r²SCAN+rVV10 with HSE06 band edges gives the rhombohedral InSe(0001)/rhombohedral CuAlO2(01-12) heterojunction a valence offset (film less substrate) of 0.278 eV and a conduction offset (film less substrate) of -2.10 eV.
r²SCAN+rVV10 with HSE06 band edges predicts that the rhombohedral Al2O3(01-12)/B(01-12) heterojunction has a valence offset (film less substrate) of -4.79 eV and a conduction offset (film less substrate) of 1.35 eV.
r²SCAN+rVV10 with HSE06 band edges predicts that the LaSF(001)/KLaS2(10-14) heterojunction has a valence offset (film less substrate) of -0.819 eV and a conduction offset (film less substrate) of -1.91 eV.
r²SCAN+rVV10 with HSE06 band edges gives the InGaP2(100) [zincblende (110)]/CuGaS2(101) heterojunction a valence offset (film less substrate) of 0.278 eV and a conduction offset (film less substrate) of -0.126 eV.
r²SCAN+rVV10 with HSE06 band edges predicts that the KI(110)/CuInS2(101) heterojunction has a valence offset (film less substrate) of -1.56 eV and a conduction offset (film less substrate) of 1.96 eV.
r²SCAN+rVV10 with HSE06 band edges gives the monoclinic Ga2O3(100)/ZnGa2O4(100) heterojunction a valence offset (film less substrate) of 2.01 eV and a conduction offset (film less substrate) of 1.76 eV.
r²SCAN+rVV10 with HSE06 band edges predicts that P63/m Si3N4(11-20) on P212121 BaGeO3(001) has a valence offset (film less substrate) of 2.74 eV and a conduction offset (film less substrate) of 3.02 eV.
r²SCAN+rVV10 with HSE06 band edges gives the BeSiN2(010)/CaMg2N2(10-11) heterojunction a valence offset (film less substrate) of -1.32 eV and a conduction offset (film less substrate) of 1.87 eV.
r²SCAN+rVV10 with HSE06 band edges gives the HoN(100)/Cu3NbSe4(100) heterojunction (remark: 4f levels left out) a valence offset (film less substrate) of 0.576 eV and a conduction offset (film less substrate) of -0.743 eV.
r²SCAN+rVV10 with HSE06 band edges predicts that the InBr(110)/Si(110) heterojunction, coincidence cell 2 has a valence offset (film less substrate) of -0.0627 eV and a conduction offset (film less substrate) of 0.128 eV.
r²SCAN+rVV10 with HSE06 band edges predicts that the SrO(100)/AlGaN2(010) [wurtzite (10-10)] heterojunction has a valence offset (film less substrate) of -0.185 eV and a conduction offset (film less substrate) of 0.201 eV.
r²SCAN+rVV10 with HSE06 band edges predicts that the SiO2(101) [P43212]/Si(110) heterojunction, coincidence cell 3 has a valence offset (film less substrate) of -3.95 eV and a conduction offset (film less substrate) of 2.53 eV. When the interface of SiO2 with Si is measured, the valence band offset is 4.4 eV (in size, (001) face, 1 nm thick SiO2 film, photoelectron spectroscopy) and the conduction band offset is 3.1 eV (SiO2's edge is the higher, thermally thin gate oxide, tunnelling barrier height).